{"formula": "Cd3SeTe2", "sg": "#21", "case": "-4.5% biaxial strain in the (100) plane, other dimensions held", "xc": "bond-order (force field)", "remark": "doubtful: it relaxed to a cell whose proportions differ from the given one's by over 8%", "strain energy [meV atom⁻¹]": 52.91, "average in-plane stress (tensile positive) [GPa]": -7.426}
{"formula": "NiPtFe2", "sg": "#47", "case": "-0.8% biaxial strain in the (010) plane", "xc": "MACE-MPA-0 (machine-learned potential)", "strain energy [meV atom⁻¹]": 1.050, "average in-plane stress (tensile positive) [GPa]": -1.664}
{"formula": "ordered Ge0.5Si0.5O2", "sg": "#14", "case": "+2.4% biaxial strain in the (010) plane, other dimensions held", "xc": "rigid-ion Morse (force field)", "strain energy [meV atom⁻¹]": 21.96, "average in-plane stress (tensile positive) [GPa]": 15.64}
{"formula": "WS2", "sg": "P63/mmc", "case": "+2.4% biaxial strain in the (0001) plane", "xc": "PET-MAD-S 1.6+D3(BJ) (machine-learned potential)", "strain energy [meV atom⁻¹]": 21.22, "average in-plane stress (tensile positive) [GPa]": 7.694}
{"formula": "InGa2AlO6", "sg": "Cm", "case": "+1.6% biaxial strain in the (001) plane, other dimensions held", "xc": "PBE", "strain energy [meV atom⁻¹]": 4.890, "average in-plane stress (tensile positive) [GPa]": 4.492}
{"formula": "ordered Hf0.5Zr0.5S2", "sg": "#12", "case": "+1% biaxial strain in the (100) plane, other dimensions held", "xc": "PET-OMat-S+D3(BJ) (machine-learned potential)", "strain energy [meV atom⁻¹]": 2.164, "average in-plane stress (tensile positive) [GPa]": 1.601}
{"formula": "wurtzite GaN", "sg": "P63mc", "case": "-2% biaxial strain in the (0001) plane", "xc": "Stillinger-Weber (force field)", "strain energy [meV atom⁻¹]": 11.98, "average in-plane stress (tensile positive) [GPa]": -8.556}
{"formula": "beta-silicon nitride", "sg": "#176", "case": "+2.4% biaxial strain in the (0001) plane, other dimensions held", "xc": "PBEsol", "strain energy [meV atom⁻¹]": 21.56, "average in-plane stress (tensile positive) [GPa]": 13.15}
{"formula": "ordered GeS0.25Se0.75", "sg": "#6", "case": "+1% uniaxial strain along [010]", "xc": "rev-vdW-DF2", "strain energy [meV atom⁻¹]": 0.354, "uniaxial stress (+ tensile, − compressive) [GPa]": 0.520}
{"formula": "ZrTiSi4", "sg": "F222", "case": "+3% uniaxial strain along [001], other dimensions held", "xc": "PET-MAD-S 1.6 (machine-learned potential)", "strain energy [meV atom⁻¹]": 11.42, "uniaxial stress (+ tensile, − compressive) [GPa]": 7.608}
{"formula": "Pb2TiNbO6", "sg": "P4/mmm", "case": "+3% shear strain between [100] and [001]", "xc": "PET-OMat-S (machine-learned potential)", "strain energy [meV atom⁻¹]": 2.431, "τ [GPa]": 1.952}
{"formula": "wurtzite copper(I) chloride", "sg": "#186", "case": "+2% uniaxial strain along [1-100]", "xc": "PBE", "strain energy [meV atom⁻¹]": 0.645, "uniaxial stress (+ tensile, − compressive) [GPa]": 0.612}
{"formula": "AlSc3YN5", "sg": "#8", "case": "+1% biaxial strain in the (010) plane", "xc": "SCAN", "strain energy [meV atom⁻¹]": 2.482, "average in-plane stress (tensile positive) [GPa]": 3.409}
{"formula": "ordered AlP0.5As0.5", "sg": "#156", "case": "-1% biaxial strain in the (0001) plane", "xc": "r2SCAN", "strain energy [meV atom⁻¹]": 2.565, "average in-plane stress (tensile positive) [GPa]": -1.927}
{"formula": "ordered NiSi0.125Ge0.875", "sg": "#6", "case": "+0.8% biaxial strain in the (001) plane", "xc": "PBEsol", "strain energy [meV atom⁻¹]": 1.220, "average in-plane stress (tensile positive) [GPa]": 2.002}
{"formula": "TaBiSr2O6", "sg": "#148", "case": "+3% biaxial strain in the (0001) plane", "xc": "optB88-vdW", "strain energy [meV atom⁻¹]": 22.48, "average in-plane stress (tensile positive) [GPa]": 7.686}
{"formula": "PbTaS2", "sg": "#194", "case": "-2.4% biaxial strain in the (0001) plane", "xc": "PET-MAD-S 1.6 (machine-learned potential)", "strain energy [meV atom⁻¹]": 15.17, "average in-plane stress (tensile positive) [GPa]": -4.768}
{"formula": "zinc metavanadate", "sg": "#12", "case": "+2.4% biaxial strain in the (100) plane, other dimensions held", "xc": "PBE", "remark": "doubtful: this method may have relaxed the cell to another structure than the given one", "strain energy [meV atom⁻¹]": 9.534, "average in-plane stress (tensile positive) [GPa]": 5.070}
{"formula": "SnSi2O6", "sg": "C222", "case": "+3% biaxial strain in the (001) plane", "xc": "rigid-ion Morse (force field)", "strain energy [meV atom⁻¹]": 8.692, "average in-plane stress (tensile positive) [GPa]": 2.748}
{"formula": "Hf3ZrO8", "sg": "P-4m2", "case": "-2.4% biaxial strain in the (001) plane", "xc": "PET-OMAD-S (machine-learned potential)", "strain energy [meV atom⁻¹]": 23.33, "average in-plane stress (tensile positive) [GPa]": -14.87}
{"formula": "C5Si7", "sg": "#156", "case": "+1.8% shear strain between [1-100] and [0001]", "xc": "PET-MAD-S 1.6 (machine-learned potential)", "strain energy [meV atom⁻¹]": 1.204, "τ [GPa]": 1.881}
{"formula": "CaZn2P2", "sg": "P-3m1", "case": "+3% biaxial strain in the (10-10) plane, other dimensions held", "xc": "PBEsol", "strain energy [meV atom⁻¹]": 16.47, "average in-plane stress (tensile positive) [GPa]": 4.726}
{"formula": "AlInMgO4", "sg": "#160", "case": "+1.6% biaxial strain in the (0001) plane", "xc": "MACE-MPA-0 (machine-learned potential)", "strain energy [meV atom⁻¹]": 4.764, "average in-plane stress (tensile positive) [GPa]": 4.020}
{"formula": "tin monoxide", "sg": "#31", "case": "+5.4% shear strain between [001] and [100]", "xc": "PBE+D3(BJ)", "strain energy [meV atom⁻¹]": 4.014, "τ [GPa]": 1.310}